DFT results

When an ordered monolayer of the carboxylic acid C11H5F17O2 (R-COOH → RCOO* + H*, R = 1H,1H,2H,2H-perfluorodecyl, H* on a surface anion) on rutile GeO₂, clean (110) surface (2.24 molecules per nm², 2 per cell) is calculated with optB88-vdW on rev-vdW-DF2 geometries (remark: this kind of calculation missed its lab check; sensitive to the slab's thickness; such changes were mostly too negative), the Φ_coated − Φ_uncoated (step in E_vac at zero band bending) is -1.80 eV.

We ran r²SCAN+rVV10 on the etch step CH2F2(g) → CH2 (on 1 Si) + 2 F (each on 1 Si) (CH2F2 breaking its C-F bond) on bare 4H-SiC(112̄0) surface (1.07 nm² cell) and found that its ΔZPE_ads (before reaction) is 0.02 eV.

When an O atom (bonded to 1 In and 2 Zn; 2.77 Å from the defect) at interstitial H (charge -1; as a hydroxyl; nearest metals In at 2.4 Å, In at 2.5 Å, Zn at 2.6 Å, Zn at 2.8 Å and In at 3.0 Å) in amorphous oxide of In and Zn in the atomic ratio 1:3 is calculated with LAK on r²SCAN geometries (remark: such values missed their lab check; a learned potential made the glass; it may ionize in a larger cell; metals trap two of the electrons, and in HSE06 such forms are almost never as stable as charge +1), the ¹⁷O C_Q is -2.40 MHz.

We ran HSE on technetium replacing titanium (Tc_Ti) in tetragonal SrTiO₃ (charge +1, spin 1, about C1 symmetry, nucleus: O with 1 Tc at 1.93 Å, 1 Ti at 2.04 Å and 2 Sr at 2.69 Å, 1.93 Å from the atom with the most spin) (remark: some of the distortion may be the host's own) and found that its ¹⁷O isotropic hyperfine coupling constant is -0.93 MHz, its anisotropic part b of the ¹⁷O hyperfine interaction (A∥ = a_iso + 2b) is -6.28 MHz, its ¹⁷O quadrupolar coupling constant C_Q is -2.46 MHz, its asymmetry parameter η is 0.82, its Voronoi atomic spin population ρ is 0.060 electrons and its N_p↑ − N_p↓ in the atom's PAW sphere is 0.035 electrons.

When Ga_Si near the Si₃N₄/GaN polar-face interfaces (0.8 Å into the amorphous Si3N4 from interface 2, the N face, (000-1), of GaN against Si3N4, at a site bonded to 4 N) is calculated with HSE (remark: one site in one model; shallow levels aren't counted), the most stable defect charge state with the Fermi energy at the valence-band maximum of GaN is 0.00 e and the charge state with the lowest formation energy for E_F at the CBM of GaN is -1 e.

We ran r²SCAN+rVV10 on the band of the antisymmetric C-H stretch of CH3 bonded to O (2 modes per cell) at the reacting site after the step O-H* + SiMe3(OMe) → O-SiMe2(OMe)* + CH4 on amorphous SiO2 with 4.1 OH per nm² (1.5 nm² cell) (remark: one small patch, and a learned potential made the glass; the product may have lower forms) and found that its mean bond length ⟨r⟩ of the stretching bonds is 1.092 angstrom and its bond-parallel Cartesian force constant k_∥ between the two bonded atoms is 30.1 eV/Å².

We ran r²SCAN with HSE06 band edges on iron replacing lithium (Fe_Li) in ferroelectric LiNbO₃ (remark: the carriers may be the host's own; a charge may not be stable; a further charge may be stable; this method missed its lab check) and found that its highest thermodynamically stable charge state is 7 e.

We ran PW6B95-D3(BJ)//ωB97X-D3(BJ) on the gas-phase protolysis B(CH3)2(OH) + H2O → B(CH3)(OH)2 + CH4 (remark: the same calculation in ωB97M-V missed its lab check on activation energies) and found that its 298 K activation enthalpy for the singlet channel measured from the separated-reactant asymptote is 121.1 kJ/mol.

When Si on C's site near the interface of nitrided SiO2 on 4H-SiC(11-20) (2.1 Å into the 4H-SiC from interface 2, at a site bonded to 4 Si) is calculated with HISS (remark: one site in one model; shallow levels aren't counted), the favored charge state with the Fermi energy at the 4H-SiC VBM is 2 e and the stable charge state for E_F at the 4H-SiC conduction band minimum is 0.00 e.

We ran r²SCAN molecular dynamics on one impact of a neutral 25 eV Ne atom on pristine molybdenum (110) surface (incident along the normal, on a line that passes 0.87 Å from Mo at the top and 0.84 Å from Mo 2.1 Å below the top, slab at 0 K, depths below the host's highest atom, negative above it) (remark: one trajectory, not a mean) and found that its E_kin of the slab at 280.5 fs is 2.97 eV.

When a free-standing (001) film of 6 cation layers cut from polar orthorhombic (Pca21) Hf0.5Zr0.5O2 (polar axis c, Hf and Zr in alternate planes, with 2 NH3 taken up on each face per 26 Å² cell, faces named by its polarization as cut) is calculated with r²SCAN on r²SCAN+rVV10 geometries (remark: not checked against measurements; the film left that phase as it relaxed, and what it became depends on the search; sensitive to the arrangement of H), the vacuum level offset ΔE_vac (positive polar face minus negative polar face) is -0.01 eV.

When the aqueous equilibrium [Pt(OH)4(H2O)2] + C2H7NO ⇌ [Pt(C2H6NO)(OH)3(H2O)] + 2 H2O (ligand, in any protonation state: ethanolamine) is calculated with r²SCAN-D4/SMD//B3LYP-D4 with no outer waters (remark: not checked against measurements, and ωB97M-V/SMD's mean absolute error on binding constants is 9.3 log units), the decadic logarithm of K_eq at 25 °C is 16.6.

When the silicon-hafnium pair (Si_Al–Hf_Al) in aluminum nitride (AlN) (charge +1, spin 1/2, about C1 symmetry, nucleus: Al with 4 N at 1.88 to 1.91 Å, 5.33 Å from the atom with the most spin) is calculated with HSE (remark: sensitive to the k-mesh; rough, as it's sensitive to the k-mesh; the isotropic part lacks core polarization), the aluminum-27 A-tensor principal value closest to zero is 14.8 MHz, the intermediate-magnitude principal value of the ²⁷Al hyperfine tensor is 14.9 MHz and the aluminum-27 A-tensor principal value with the largest magnitude is 16.9 MHz.

When randomly placed Cl atoms on Ni sites in NiAl in Pm-3m (11.8 per 100 lattice sites, or 24% of the Ni sites) is calculated with GGA-PBEsol (remark: the lattice partly rebuilt itself on relaxing; a cell changed shape, which a film might not allow), the density of states at the Fermi level is 0.33 states/(eV atom).

When the abstraction reaction Si(OCH₃)₄ + CH₃ → Si(OCH₂)(OCH₃)₃ + CH₄ in the gas phase is calculated with r²SCAN-D4//ωB97X-D3(BJ), the Δ_rH(298 K) is -34.2 kJ/mol.

When Zn_Si close to the interface of the a-SiO₂/a-InGaZnO₄ heterostructure, model no. 2 (5.7 Å into the amorphous SiO2 from interface 2, at a site bonded to 4 O) is calculated with TASK (remark: one site in one model; involves a charge at which the stack's own anions bond to each other; not converged with the cell's size; the same calculation in HSE06 missed its lab check), the ε(0/-1) − E_VBM, a-InGaZnO₄ is 0.42 eV.

We ran r²SCAN+rVV10 on the band of the O-H stretch of hydrogen-bonded OH bonded to two Hf (the lower in wavenumber of 2 such; one mode per cell) at the reacting site after the step O-H* + MoO2Cl2 → O-MoO2Cl* + HCl on hydroxylated monoclinic HfO₂(001) (bridging OH density 7.6 nm⁻²) (1.1 nm² cell) (remark: such values missed their lab check in r2SCAN+rVV10; the product may have lower forms; rough for a hydrogen-bonded group) and found that its anharmonic wavenumber estimated from a Morse potential is 2706 cm^-1.

When a surface Ga atom (bonded to 3 As, and to O of the adsorbate; 0.5 Å below the adsorbate-free surface's top heavy atom) beside intact adsorbed O3 on bare, unpassivated (110) In₀.₅Ga₀.₅As (coverage 0.69 per nm²) is calculated with r²SCAN ΔSCF on r²SCAN+rVV10 geometries (remark: its lab check passed, but had no case like this; the alloy is an ordered stand-in; its calibration, in a metal, may not carry over; at best metastable, as a reacted form is lower), the binding energy E_b of the gallium 2p3/2 level with respect to the vacuum level of the surface without adsorbates (calibrated to one measured line) is 1121.29 eV.

When tungsten replacing silicon (W_Si) in palladium silicide (Pd₂Si) in No. 189 (the lowest of the inequivalent sites, rich limits set by the pure elements or spontaneous vacancies, ignoring other compounds) is calculated with optB86b-vdW on r²SCAN geometries (remark: not checked against measurements), the dissolution energy of W from bulk W (Pd-rich) is 1.47 eV and the dissolution energy of W from bulk W (Si-rich) is 3.49 eV.

We ran rev-vdW-DF2//r²SCAN+rVV10 on NH₂/Ge(111)-(2×2) adatom/rest-atom reconstruction (bare) (coverage 0.60 per nm², intact) (remark: the same calculation in r2SCAN+rVV10 missed its lab check; the gap nearly closes, so it's sensitive to the cell and method; at best metastable, as a reacted form is lower in r2SCAN+rVV10) and found that its adsorption energy, negative when adsorption is favourable is -2.57 eV.

We ran r²SCAN on r²SCAN+rVV10 geometries on a free-standing (100) film of 6 cation layers cut from polar orthorhombic (Pca21) Hf0.5Zr0.5O2 (polar axis c, Hf and Zr in alternate planes, 1×2 cell, bare, doped with 2 Sm for Hf and 1 O vacancy per 51 Å² cell, dopants in the outermost cation layer at the face with the lower vacuum level before doping) (remark: the same calculation in r2SCAN+rVV10 missed its lab check; the doped film is only metastable; the doped film is only metastable with the dopants in the middle; includes a rearrangement of a face with the dopants in the middle) and found that its dopant segregation energy referenced to the mid-film site, negative when segregation is favored is -0.715 eV per Sm.

When a C atom (bonded to H and 2 C, and to Ga of the surface) of intact adsorbed Pt(MeCp)Me3 on bare GaAs(110) (coverage 0.74 per nm²) is calculated with PBEsol ΔSCF on r²SCAN+rVV10 geometries (remark: not checked against measurements; partly dissociated, with a bond stretched by over 18%), the core-level C 1s binding-energy shift (relative to C bonded to H, 2 C and Pt in gaseous Pt(MeCp)Me3, 1.41, 1.43 and 2.33 Å from its heavy neighbours) is -1.28 eV.

When an excess Sn atom dissolved in porous OSG (SiCOH) at two methyl groups per three Si (charge 0, mean over cells) is calculated with r²SCAN (remark: the glass is a bond-switching model), the Bader charge of Sn in the initial-state minimum before the hop is 0.91 e, the total magnetic moment in the initial state of migration is 0.0 μB, the distance between Sn and the closest neighboring atom in the initial configuration for migration is 1.78 angstrom and the strain energy of the glass in the initial state of migration is 4.91 eV.

We ran GGA-PBEsol on the band of the Ga-C stretch of CH3 bonded to Ga (one mode per cell) at the reacting site after the step AlMe2* → AlMe* + Me* (earlier: AlMe3 monomer dissociates at its bond to Me) on bare a-InGaZnO₄ (amorphous InGaZnO₄) surface (1.2 nm² cell) (remark: not checked against measurements; one small patch, and a learned potential made the glass; the product may have lower forms) and found that its infrared intensity per cell for polarization perpendicular to the surface is 4.7 km/mol.